DFT results

- interstitial O in amorphous Ga2O3, at a site where it rests at charge 0 as a peroxide ion, with O bonded to Ga at 1.97 Å, Ga at 1.98 Å, and O bonded to Ga at 1.94 Å, Ga at 1.95 Å: DD-PBE0 (remark: a learned potential made the glass; not checked against measurements, and a related check on crystals missed; a single hole may be bound too weakly; one site in one model; includes a lasting rearrangement of the glass) effective correlation energy U -0.82 eV
- C on Si's site near the interface of SiO2 on the polar faces of 4H-SiC (model 3), 5.1 Å into the amorphous SiO2 from interface 1, the Si face, (0001), of 4H-SiC against SiO2, at a site bonded to 4 O: r²SCAN (remark: one site in one model; includes a wider rearrangement of the stack; its depth differs with its charge; the same calculation in HSE06 missed its lab check) effective correlation energy U for defect charge q = -1 0.37 eV
- interstitial B atom in the vicinity of the a-SiO$_2$/a-InGaZnO$_4$ interface, 0.6 Å into the amorphous SiO2 from interface 2, bonded to 3 O at charge +3, bonded to 3 O at charge +1: HISS (remark: one site in one model; includes a wider rearrangement of the stack; the defect moves or rebonds away from this site; not converged with the cell's size; an unsure charge correction; the same calculation in HSE06 missed its lab check) effective correlation energy U for defect charge q = +2 -3.08 eV
- As vacancy in the interfacial region between HfO$_2$ and the Ga-terminated GaAs(001) substrate, 1.8 Å into the GaAs from interface 1, the upper cation-terminated (001) face of GaAs against HfO2, at a site bonded to 4 Ga: TASK (remark: one site in one model; the same calculation in HSE06 missed its lab check) effective correlation energy U for defect charge q = +2 -0.53 eV, effective correlation energy U for defect charge q = +1 1.03 eV, effective correlation energy U for defect charge q = 0 0.33 eV
- a Si vacancy near the interface of SiO2 on Si0.75Ge0.25(110) strained to Si, 6.5 Å into the Si0.75Ge0.25 from interface 2, at a site bonded to 2 Ge + 2 Si: TASK (remark: one site in one model; a nearby site is lower; a lower state of another sort isn't counted; the same calculation in HSE06 missed its lab check) effective correlation energy U for defect charge q = -1 0.43 eV
- O monovacancy near the interface of ZnO(11$\bar{2}$0) capped with amorphous Al$_2$O$_3$, 3.8 Å into the ZnO from interface 1, at a site bonded to 4 Zn: HSE06 (remark: one site in one model; this method missed its lab check) effective correlation energy U for defect charge q = +1 -0.66 eV
- N replacing O near the interface of an amorphous HfO$_2$ layer on amorphous InGaZn$_4$O$_7$, 0.2 Å into the amorphous InGaZn4O7 from interface 2, at a site bonded to 2 Hf + 1 Zn: TASK (remark: one site in one model; the same calculation in HSE06 missed its lab check) effective correlation energy U for defect charge q = +1 0.20 eV, effective correlation energy U for defect charge q = 0 0.34 eV
- missing O atom near the interface of a Si$_2$N$_2$O film on Si(001), 1.9 Å into the amorphous Si2N2O from interface 1, at a site bonded to 2 Si: HISS (remark: one site in one model; the same calculation in HSE06 missed its lab check) effective correlation energy U for defect charge q = +1 -2.57 eV
- Al vacancy near the SiO$_2$/Al$_{0.25}$Ga$_{0.75}$N interface, polar faces of Al$_{0.25}$Ga$_{0.75}$N, 3.9 Å into the Al0.25Ga0.75N from interface 2, the N face, (000-1), of Al0.25Ga0.75N against SiO2, at a site bonded to 4 N: r²SCAN (remark: one site in one model; a broken-symmetry spin state; the same calculation in HSE06 missed its lab check) effective correlation energy U for defect charge q = 0 1.13 eV
- interstitial O atom in the vicinity of the a-HfO$_2$/a-In$_3$GaZn$_2$O$_8$ interface, 1.0 Å into the amorphous HfO2 from interface 1, bonded to 2 Hf + 1 O + 1 Zn at charge +2, bonded to 1 Hf + 1 In + 1 Zn at charge -2: TASK (remark: one site in one model; includes a wider rearrangement of the stack; the defect moves or rebonds away from this site; not converged with the cell's size; the same calculation in HSE06 missed its lab check) effective correlation energy U for defect charge q = +1 1.13 eV
- interstitially incorporated H close to where the SiO$_2$ film meets the Si(001) substrate in model 2, 7.0 Å into the Si from interface 2, bonded to 2 Si at charge +1, bonded to 1 Si at charge -1: TASK (remark: one site in one model; its depth differs with its charge; the same calculation in HSE06 missed its lab check) effective correlation energy U for defect charge q = 0 0.00 eV
- O interstitial in amorphous InGaZnO$_4$ (cooling rate 270 K/ps), at a site where it rests at charge 0 as a peroxide ion, with O bonded to In at 2.15 Å, In at 2.21 Å, Zn at 2.36 Å, and O bonded to Zn at 1.99 Å, Zn at 2.12 Å: r²SCAN (remark: a learned potential made the glass; not checked against measurements, and a related check on crystals missed; a single hole may be bound too weakly; one site in one model; a lower form of another sort isn't counted) effective correlation energy U -0.44 eV